Relaxed structures from a DFT study of Te on P's site in In4AsP3 (P-43m)

They can include metastable forms and reference structures, such as a clean host or a free molecule. Learned potentials proposed many of the starting structures, and made any amorphous part.

A periodic cell (As6In24P17Te, charge +1), relaxed in r2SCAN+rVV10:
48
Lattice="-5.9341 -5.9341 5.9341 -5.9341 5.9341 5.9341 -5.9341 0 -11.8683" pbc="T T T"
In -7.591 1.334 -7.294
P -8.853 -2.953 -5.973
As -5.892 -0.037 -5.912
P -8.931 2.978 -5.924
In -10.172 -4.609 -4.606
In -7.399 -1.542 -4.414
In -10.373 1.502 -4.422
Te -11.851 -2.985 -2.991
P -8.848 0.023 -3.007
P -2.953 -0.023 -2.975
P -11.854 2.972 -2.98
In -7.41 -4.429 -1.517
In -4.411 -1.506 -1.501
In -13.342 1.507 -1.543
In -7.415 1.518 -1.513
In -10.344 4.41 -1.522
In -10.186 -1.356 -1.365
P -8.856 -2.995 0.022
As -11.879 0.022 0.022
As -5.935 -0.014 -0.015
P -8.895 2.956 -0.015
In -10.335 -4.44 1.517
In -13.334 -1.557 1.501
In -7.424 -1.502 1.516
In -10.344 1.514 1.512
In -4.445 1.492 1.491
In -7.44 4.426 1.476
P -3.001 -0.043 2.938
P -5.944 2.956 2.924
P -11.839 -2.987 2.957
P -5.943 -2.985 2.955
P -14.775 -0.044 2.971
P -8.894 -0.003 2.958
P -11.839 2.958 2.981
In -7.44 -4.439 4.402
In -10.367 -1.501 4.4
In -4.447 -1.547 4.407
In -7.443 1.52 4.396
In -4.449 4.389 4.383
P -8.934 -3 5.889
As -11.859 -0.008 5.922
As -5.91 0.024 5.886
P -8.889 2.96 5.926
As -5.948 5.896 5.894
In -7.603 -1.358 7.27
In -10.374 1.52 7.417
In -7.435 4.409 7.435
P -8.937 0.026 8.913

A periodic cell (As6In24P17Te, charge +3), relaxed in r2SCAN+rVV10 with forces of up to 0.12 eV/Å left:
48
Lattice="-5.9341 -5.9341 5.9341 -5.9341 5.9341 5.9341 -5.9341 0 -11.8683" pbc="T T T"
In -7.6 1.243 -7.25
P -8.714 -2.882 -6.108
As -11.773 0.009 -5.968
P -8.968 2.961 -5.992
As -5.998 -0.054 -5.729
In -10.047 -4.703 -5.153
In -10.33 1.496 -4.393
In -7.458 -1.603 -4.271
P -2.998 -0.028 -2.955
P -11.792 3.033 -3.038
P -8.89 0.007 -2.935
P -5.969 2.978 -2.911
Te -11.324 -3.496 -2.788
P -9.48 -5.342 -2.718
In -13.275 1.535 -1.69
In -4.427 -1.52 -1.473
In -7.476 1.523 -1.465
In -7.482 -4.316 -1.373
In -10.489 4.479 -1.414
In -10.132 -1.352 -1.227
As -5.946 -0.002 -0.023
As -11.9 0.1 0.006
P -8.95 3.01 -0.025
P -8.842 -2.914 0.228
In -13.137 -1.769 1.231
In -4.456 1.508 1.448
In -7.488 4.425 1.508
In -10.37 -4.423 1.583
In -7.359 -1.422 1.62
In -10.336 1.557 1.557
P -2.991 0.003 2.894
P -5.976 2.913 2.886
P -5.903 -2.982 2.969
P -8.892 0.045 2.997
P -11.866 2.918 3.053
In -7.464 -4.413 4.336
In -4.47 4.348 4.267
In -4.405 -1.521 4.35
In -10.395 -1.432 4.397
In -7.435 1.538 4.447
As -6.017 5.815 5.749
P -8.951 -2.996 5.846
As -11.934 -0.014 5.933
P -8.89 2.966 5.953
In -7.686 -1.272 7.103
In -10.396 1.512 7.389
In -7.443 4.424 7.438
P -8.905 -0.002 8.877

A periodic cell (As6In24P17Te, charge -1), relaxed in r2SCAN+rVV10 with forces of up to 0.11 eV/Å left:
48
Lattice="-5.9341 -5.9341 5.9341 -5.9341 5.9341 5.9341 -5.9341 0 -11.8683" pbc="T T T"
In -7.541 1.402 -7.387
P -8.846 -2.832 -6.001
P -8.904 2.973 -5.953
As -5.923 0 -5.917
In -10.336 1.508 -4.455
In -7.438 -1.478 -4.411
Te -11.69 -3.13 -3.159
P -5.943 -2.975 -2.963
P -8.879 0.041 -2.962
P -2.992 -0.017 -2.978
P -5.923 2.943 -2.963
P -11.816 3.013 -3.021
P -14.835 0.027 -2.935
In -7.418 -4.419 -1.457
In -4.444 -1.517 -1.506
In -7.439 1.528 -1.487
In -13.32 1.589 -1.549
In -10.352 4.424 -1.474
In -10.272 -1.415 -1.415
P -8.87 -2.961 0.045
As -11.885 0.012 0.01
As -5.95 -0.01 0
As -0.123 0.029 0
P -8.915 2.944 0.033
In -15.439 0.708 0.701
In -10.356 -4.429 1.51
In -13.389 -1.509 1.547
In -7.434 -1.501 1.544
In -1.542 -1.515 1.484
In -10.363 1.484 1.525
In -4.454 1.517 1.485
In -7.458 4.404 1.52
P -3.023 -0.015 2.925
P -5.946 -2.965 2.991
P -8.918 -0.011 2.991
P -5.944 2.955 2.959
P -14.786 -0.035 3.112
In -7.501 -4.418 4.407
In -10.408 -1.501 4.428
In -4.46 -1.464 4.436
In -7.474 1.535 4.413
In -4.493 4.47 4.456
P -8.956 -2.951 5.907
As -5.966 0.049 5.923
P -8.945 2.946 5.938
As -11.874 -0.008 5.982
In -7.554 -1.407 7.367
In -10.373 1.498 7.474

A periodic cell (As12In48P35Te, charge +1), relaxed in r2SCAN+rVV10:
96
Lattice="5.9341 11.8683 5.9341 5.9341 5.9341 -11.8683 -5.9341 11.8683 -5.9341" pbc="T T T"
In 1.505 16.279 -13.385
P 2.97 14.835 -11.87
As 0.023 17.768 -11.832
P 3.01 20.752 -11.831
In 4.248 10.527 -10.533
In 1.48 13.401 -10.378
In 7.439 13.392 -10.355
In 4.425 16.301 -10.366
In -1.518 16.276 -10.343
In 1.506 19.318 -10.339
In 4.454 22.241 -10.336
Te 5.935 8.897 -8.905
P -2.96 11.868 -8.908
P 2.925 11.904 -8.888
P 0.009 14.844 -8.898
P 5.936 14.844 -8.904
P 2.971 17.801 -8.901
P 0.001 20.768 -8.888
P 5.935 20.752 -8.904
P 2.968 23.737 -8.898
P 5.938 26.693 -8.9
In -1.477 13.363 -7.47
In 4.431 13.393 -7.451
In 7.415 22.236 -7.471
In 1.487 10.353 -7.448
In 1.515 16.299 -7.439
In 7.445 16.299 -7.44
In 4.428 19.306 -7.44
In 1.511 22.234 -7.437
In 4.425 25.242 -7.439
In 4.25 7.267 -7.274
In 7.619 10.532 -7.274
P -2.922 14.848 -5.971
P 8.861 20.747 -5.973
As -0.005 5.935 -5.932
P 2.927 8.912 -5.896
As 0.006 11.867 -5.932
As 5.917 11.902 -5.899
P 2.97 14.832 -5.935
P 8.903 14.834 -5.935
As 0.006 17.799 -5.938
As 5.933 17.794 -5.935
P 2.972 20.767 -5.94
As 5.933 23.732 -5.937
P 2.967 26.7 -5.935
In -4.247 13.198 -4.601
In 1.481 7.427 -4.398
In -1.479 10.333 -4.441
In 4.432 10.353 -4.409
In 1.517 13.371 -4.43
In 7.446 13.4 -4.4
In -1.48 16.292 -4.424
In 4.423 16.296 -4.428
In 10.366 16.276 -4.42
In 1.519 19.303 -4.44
In 7.417 19.31 -4.425
In 4.425 22.228 -4.437
P 2.97 5.931 -2.962
P 0.006 8.904 -2.955
P 2.969 11.862 -2.966
P 0.016 14.832 -2.968
P 5.911 14.83 -2.96
P -2.919 17.841 -2.982
P 2.968 17.799 -2.968
P 8.857 17.758 -2.983
P 0.018 20.77 -2.993
P 5.924 20.766 -2.968
P -2.92 11.83 -2.949
In 1.503 4.415 -1.526
In 4.427 7.438 -1.501
In -1.518 7.458 -1.528
In 1.513 10.363 -1.502
In -1.48 13.381 -1.51
In 4.419 13.369 -1.5
In 1.514 16.299 -1.504
In 7.406 16.267 -1.494
In -1.468 19.343 -1.505
In 4.421 19.304 -1.509
In 1.522 22.21 -1.537
As 0.02 5.963 -0.033
P 2.97 8.898 0.003
As 0.006 11.864 0.003
As 5.936 11.867 -0.002
P 2.965 14.833 0.002
As 0.005 17.801 -0.002
P 2.966 20.765 -0.002
In 4.432 10.364 1.501
In 1.513 13.371 1.505
In 7.443 13.369 1.501
In 4.422 16.295 1.501
In 1.511 19.306 1.502
P 2.97 11.861 2.966
P 5.935 14.833 2.956
P 2.968 17.798 2.964
In 4.431 13.38 4.404
As 5.916 11.828 5.896

A periodic cell (As6In24P17Te, charge +1), relaxed in HSE06:
48
Lattice="-5.9341 -5.9341 5.9341 -5.9341 5.9341 5.9341 -5.9341 0 -11.8683" pbc="T T T"
In -7.603 1.328 -7.291
P -8.846 -2.961 -5.975
As -5.902 -0.042 -5.917
P -8.932 2.972 -5.922
In -10.172 -4.609 -4.607
In -7.407 -1.541 -4.407
In -10.373 1.502 -4.415
Te -11.858 -2.982 -2.981
P -8.849 0.026 -2.994
P -2.956 -0.015 -2.978
P -11.857 2.97 -2.981
In -7.41 -4.434 -1.517
In -4.409 -1.507 -1.507
In -13.342 1.503 -1.549
In -7.407 1.521 -1.509
In -10.345 4.406 -1.524
In -10.177 -1.354 -1.356
P -8.849 -2.993 0.023
As -11.872 0.024 0.019
As -5.926 -0.014 -0.012
P -8.891 2.958 -0.015
In -10.341 -4.437 1.51
In -13.335 -1.554 1.496
In -7.418 -1.501 1.521
In -10.344 1.521 1.515
In -4.438 1.497 1.493
In -7.441 4.426 1.484
P -3.004 -0.049 2.942
P -5.939 2.957 2.927
P -11.843 -2.986 2.95
P -5.941 -2.983 2.96
P -14.776 -0.049 2.968
P -8.893 0 2.955
P -11.844 2.958 2.981
In -7.439 -4.436 4.403
In -4.447 -1.552 4.413
In -10.37 -1.5 4.391
In -7.443 1.524 4.394
In -4.44 4.39 4.379
P -8.936 -2.993 5.884
As -11.858 -0.012 5.924
As -5.913 0.026 5.886
P -8.893 2.959 5.925
As -5.945 5.889 5.888
In -7.607 -1.355 7.263
In -10.377 1.523 7.42
In -7.437 4.406 7.434
P -8.934 0.025 8.901

A periodic cell (As6In24P17Te, net moment 1 μB), relaxed in HSE06:
48
Lattice="-5.9341 -5.9341 5.9341 -5.9341 5.9341 5.9341 -5.9341 0 -11.8683" pbc="T T T"
In -7.651 1.265 -7.24
P -8.852 -2.955 -5.971
As -5.875 -0.047 -5.908
P -8.937 2.982 -5.914
In -10.164 -4.637 -4.621
In -7.41 -1.531 -4.415
In -10.377 1.496 -4.416
Te -11.873 -3.017 -2.964
P -8.854 0.025 -3
P -2.958 -0.01 -2.979
P -11.862 2.972 -2.977
In -7.411 -4.422 -1.51
In -4.403 -1.519 -1.51
In -13.348 1.497 -1.541
In -7.402 1.516 -1.515
In -10.34 4.403 -1.528
In -10.191 -1.352 -1.37
P -8.85 -2.982 0.018
As -11.865 0.035 0.025
As -5.928 -0.022 -0.011
P -8.884 2.95 -0.02
In -10.328 -4.415 1.516
In -13.35 -1.527 1.488
In -7.416 -1.525 1.53
In -10.327 1.532 1.527
In -4.441 1.512 1.479
In -7.443 4.42 1.483
P -11.854 -2.978 2.939
P -3.008 -0.047 2.919
P -5.932 2.965 2.928
P -5.923 -2.984 2.964
P -14.775 -0.042 2.981
P -8.89 -0.01 2.954
P -11.847 2.961 2.978
In -7.449 -4.42 4.392
In -10.368 -1.519 4.384
In -4.431 -1.53 4.417
In -7.454 1.535 4.378
In -4.432 4.404 4.389
P -8.932 -2.983 5.885
As -11.857 -0.015 5.92
As -5.915 0.035 5.876
P -8.89 2.954 5.925
As -5.962 5.892 5.881
In -7.586 -1.356 7.271
In -10.374 1.516 7.418
In -7.437 4.408 7.434
P -8.925 0.02 8.9

A periodic cell (As6In24P17Te, charge +3), relaxed in HSE06:
48
Lattice="-5.9341 -5.9341 5.9341 -5.9341 5.9341 5.9341 -5.9341 0 -11.8683" pbc="T T T"
In -7.602 1.238 -7.254
P -8.724 -2.886 -6.098
As -11.771 0.012 -5.977
P -8.974 2.949 -5.997
As -5.996 -0.051 -5.734
In -10.056 -4.692 -5.113
In -10.338 1.494 -4.388
In -7.454 -1.6 -4.277
P -2.994 -0.03 -2.954
P -11.798 3.029 -3.031
P -8.888 0.008 -2.939
P -5.958 2.972 -2.909
P -9.487 -5.338 -2.697
Te -11.3 -3.513 -2.731
In -13.285 1.534 -1.683
In -4.432 -1.513 -1.476
In -7.476 1.524 -1.466
In -7.481 -4.301 -1.374
In -10.496 4.474 -1.411
In -10.124 -1.348 -1.232
As -5.948 0.005 -0.018
As -11.893 0.099 0
P -8.949 3.011 -0.024
P -8.849 -2.913 0.225
In -13.097 -1.814 1.191
In -4.454 1.507 1.456
In -7.484 4.43 1.502
In -10.364 -4.43 1.585
In -7.367 -1.421 1.617
In -10.339 1.557 1.556
P -2.987 -0.004 2.894
P -5.977 2.919 2.886
P -5.908 -2.98 2.962
P -8.893 0.049 2.997
P -11.864 2.921 3.049
In -7.458 -4.414 4.335
In -4.406 -1.528 4.347
In -4.47 4.354 4.268
In -10.394 -1.43 4.396
In -7.435 1.541 4.443
P -8.953 -3.002 5.841
As -6.01 5.82 5.76
As -11.934 -0.005 5.923
P -8.896 2.966 5.945
In -7.71 -1.249 7.077
In -10.399 1.517 7.387
In -7.444 4.416 7.433
P -8.91 0.003 8.874

A periodic cell (As6In24P17Te, charge -1), relaxed in HSE06:
48
Lattice="-5.9341 -5.9341 5.9341 -5.9341 5.9341 5.9341 -5.9341 0 -11.8683" pbc="T T T"
In -7.537 1.411 -7.383
P -8.849 -2.828 -5.994
As -5.915 0.002 -5.929
P -8.915 2.967 -5.946
In -7.433 -1.474 -4.416
In -10.345 1.506 -4.443
Te -11.692 -3.15 -3.171
P -5.949 -2.97 -2.955
P -8.882 0.031 -2.958
P -2.998 -0.015 -2.983
P -11.83 2.999 -3.01
P -5.925 2.953 -2.978
P -14.841 0.03 -2.943
In -7.421 -4.425 -1.459
In -4.443 -1.515 -1.503
In -7.434 1.532 -1.496
In -13.336 1.578 -1.537
In -10.352 4.416 -1.481
In -10.286 -1.424 -1.424
P -8.874 -2.957 0.035
As -11.881 0.018 0.012
As -5.954 -0.007 0.001
As -0.123 0.027 0.006
P -8.91 2.943 0.032
In -15.453 0.721 0.712
In -10.358 -4.425 1.504
In -13.395 -1.502 1.533
In -7.436 -1.504 1.546
In -1.539 -1.518 1.487
In -10.366 1.494 1.531
In -4.45 1.519 1.485
In -7.455 4.407 1.52
P -3.01 -0.005 2.924
P -5.95 -2.962 3
P -8.914 -0.006 2.991
P -5.934 2.961 2.958
P -14.789 -0.039 3.109
In -7.499 -4.425 4.41
In -10.402 -1.506 4.423
In -4.45 -1.462 4.432
In -7.462 1.537 4.413
In -4.483 4.475 4.461
P -8.944 -2.951 5.911
As -5.962 0.04 5.926
P -8.942 2.943 5.938
As -11.868 -0.01 5.978
In -7.545 -1.414 7.377
In -10.381 1.506 7.475

A periodic cell (As6In24P17Te, charge +1), relaxed in DD-RSH-CAM:
48
Lattice="-5.9341 -5.9341 5.9341 -5.9341 5.9341 5.9341 -5.9341 0 -11.8683" pbc="T T T"
In -7.604 1.33 -7.292
P -8.846 -2.958 -5.975
As -5.9 -0.042 -5.917
P -8.933 2.974 -5.922
In -10.17 -4.607 -4.606
In -7.405 -1.542 -4.406
In -10.372 1.504 -4.415
Te -11.858 -2.982 -2.981
P -8.848 0.026 -2.997
P -2.956 -0.016 -2.978
P -11.857 2.97 -2.981
In -7.41 -4.433 -1.518
In -4.408 -1.508 -1.507
In -13.343 1.505 -1.55
In -7.409 1.521 -1.51
In -10.344 4.406 -1.525
In -10.177 -1.355 -1.358
P -8.85 -2.994 0.023
As -11.875 0.024 0.018
As -5.927 -0.014 -0.012
P -8.892 2.957 -0.015
In -10.34 -4.437 1.511
In -13.335 -1.556 1.497
In -7.42 -1.502 1.521
In -10.344 1.521 1.515
In -4.438 1.497 1.494
In -7.442 4.425 1.484
P -3.004 -0.049 2.941
P -5.94 2.956 2.926
P -11.842 -2.986 2.951
P -5.942 -2.984 2.959
P -14.776 -0.049 2.969
P -8.893 0 2.956
P -11.842 2.958 2.982
In -7.44 -4.436 4.402
In -4.447 -1.552 4.411
In -10.368 -1.501 4.391
In -7.443 1.524 4.394
In -4.442 4.389 4.378
P -8.936 -2.994 5.885
As -11.858 -0.012 5.924
As -5.911 0.025 5.887
P -8.893 2.958 5.925
As -5.946 5.89 5.889
In -7.608 -1.356 7.264
In -10.376 1.523 7.421
In -7.437 4.406 7.434
P -8.934 0.025 8.904

A periodic cell (As6In24P17Te, net moment 1 μB), relaxed in DD-RSH-CAM:
48
Lattice="-5.9341 -5.9341 5.9341 -5.9341 5.9341 5.9341 -5.9341 0 -11.8683" pbc="T T T"
In -7.649 1.269 -7.243
P -8.852 -2.954 -5.97
As -5.874 -0.043 -5.907
P -8.938 2.982 -5.914
In -10.163 -4.636 -4.619
In -7.409 -1.531 -4.415
In -10.377 1.495 -4.416
Te -11.872 -3.017 -2.964
P -8.853 0.025 -3.002
P -2.958 -0.012 -2.979
P -11.863 2.968 -2.976
In -7.41 -4.422 -1.511
In -4.401 -1.521 -1.51
In -13.35 1.496 -1.539
In -7.404 1.516 -1.515
In -10.342 4.404 -1.53
In -10.191 -1.353 -1.372
P -8.851 -2.984 0.017
As -11.863 0.036 0.026
As -5.927 -0.024 -0.012
P -8.886 2.952 -0.023
In -10.327 -4.412 1.519
In -13.351 -1.527 1.488
In -7.417 -1.527 1.529
In -10.324 1.534 1.528
In -4.441 1.512 1.48
In -7.445 4.416 1.485
P -11.857 -2.978 2.94
P -3.009 -0.047 2.918
P -5.932 2.965 2.928
P -5.922 -2.984 2.964
P -14.775 -0.042 2.983
P -8.89 -0.011 2.954
P -11.847 2.962 2.978
In -7.451 -4.418 4.388
In -10.366 -1.522 4.384
In -4.431 -1.53 4.417
In -7.457 1.538 4.377
In -4.432 4.405 4.389
P -8.93 -2.985 5.886
As -11.858 -0.019 5.92
As -5.917 0.036 5.875
P -8.889 2.955 5.928
As -5.964 5.895 5.879
In -7.586 -1.356 7.274
In -10.373 1.516 7.417
In -7.435 4.409 7.436
P -8.926 0.022 8.901

A periodic cell (As6In24P17Te, charge +3), relaxed in DD-RSH-CAM:
48
Lattice="-5.9341 -5.9341 5.9341 -5.9341 5.9341 5.9341 -5.9341 0 -11.8683" pbc="T T T"
In -7.6 1.248 -7.258
P -8.716 -2.879 -6.103
As -11.768 0.006 -5.971
P -8.977 2.957 -5.996
As -6 -0.05 -5.731
In -10.048 -4.695 -5.127
In -10.335 1.496 -4.388
In -7.454 -1.604 -4.271
P -2.995 -0.03 -2.953
P -11.792 3.033 -3.034
P -8.891 0.005 -2.939
P -5.962 2.976 -2.907
Te -11.302 -3.509 -2.754
P -9.486 -5.339 -2.707
In -13.282 1.538 -1.689
In -4.43 -1.516 -1.476
In -7.479 1.524 -1.469
In -7.485 -4.305 -1.375
In -10.493 4.477 -1.413
In -10.132 -1.351 -1.233
As -5.948 0.004 -0.021
As -11.903 0.102 0.003
P -8.949 3.012 -0.027
P -8.848 -2.912 0.227
In -13.119 -1.796 1.21
In -4.454 1.509 1.454
In -7.486 4.429 1.503
In -10.366 -4.427 1.587
In -7.365 -1.42 1.62
In -10.338 1.556 1.554
P -2.987 0 2.893
P -5.98 2.915 2.885
P -5.906 -2.982 2.962
P -8.892 0.052 2.998
P -11.861 2.915 3.051
In -7.458 -4.413 4.335
In -4.405 -1.528 4.345
In -4.473 4.353 4.265
In -10.391 -1.431 4.395
In -7.433 1.539 4.448
P -8.95 -3.003 5.843
As -6.015 5.818 5.76
As -11.935 -0.008 5.922
P -8.896 2.965 5.947
In -7.69 -1.271 7.1
In -10.397 1.512 7.389
In -7.445 4.416 7.436
P -8.906 -0.001 8.877

A periodic cell (As6In24P17Te, charge -1), relaxed in DD-RSH-CAM with forces of up to 0.11 eV/Å left:
48
Lattice="-5.9341 -5.9341 5.9341 -5.9341 5.9341 5.9341 -5.9341 0 -11.8683" pbc="T T T"
In -7.534 1.416 -7.39
P -8.854 -2.827 -5.99
As -5.915 0.004 -5.93
P -8.913 2.971 -5.949
In -7.434 -1.473 -4.413
In -10.341 1.505 -4.447
Te -11.667 -3.176 -3.194
P -5.948 -2.97 -2.958
P -8.884 0.031 -2.956
P -2.996 -0.017 -2.981
P -11.827 2.996 -3.013
P -5.926 2.952 -2.98
P -14.839 0.029 -2.937
In -7.421 -4.421 -1.459
In -4.443 -1.517 -1.504
In -7.435 1.533 -1.496
In -13.336 1.581 -1.536
In -10.355 4.416 -1.483
In -10.292 -1.43 -1.43
P -8.877 -2.957 0.034
As -11.883 0.017 0.012
As -5.955 -0.009 0.001
As -0.126 0.036 0.013
P -8.912 2.944 0.03
In -15.464 0.732 0.722
In -10.356 -4.425 1.505
In -13.398 -1.501 1.537
In -7.437 -1.507 1.547
In -1.539 -1.52 1.49
In -10.364 1.493 1.531
In -4.449 1.518 1.485
In -7.455 4.404 1.52
P -3.009 -0.005 2.924
P -5.946 -2.962 3
P -8.914 -0.008 2.992
P -5.931 2.961 2.958
P -14.796 -0.031 3.109
In -7.501 -4.42 4.407
In -10.402 -1.509 4.422
In -4.452 -1.459 4.433
In -7.463 1.539 4.411
In -4.487 4.478 4.463
P -8.942 -2.95 5.914
As -5.966 0.04 5.928
P -8.941 2.944 5.939
As -11.869 -0.01 5.977
In -7.54 -1.421 7.387
In -10.378 1.505 7.476
